DFT results

Nb2RuAg3 (No. 194) was studied in DFT (r2SCAN), where its elastic constant C33 equals 224.0 GPa, its elastic constant C44 equals 39.18 GPa, its Poisson's ratio (Hill average) equals 0.382, its longitudinal speed of sound in a polycrystal equals 4.711 km/s, its transverse speed of sound in a polycrystal equals 2.056 km/s and its elastic Debye temperature equals 267.9 K.
Within DFT (r2SCAN), LaAgPb (No. 186) is found to have an elastic constant C33 of 83.07 GPa, an elastic constant C44 of 41.38 GPa, a Poisson's ratio (Hill average) of 0.266, a longitudinal speed of sound in a polycrystal of 3.458 km/s, a transverse speed of sound in a polycrystal of 1.953 km/s and an elastic Debye temperature of 214.0 K.